r2SCAN+D3(BJ) predicts that K4Ba4Hg4Bi3Sb (P-43m, cubic) (remark: doubtful: it includes the strain energy of another functional's geometry) has a formation energy referenced to the F-43m phases of KBaHgBi and KBaHgSb of 0.062 meV/atom.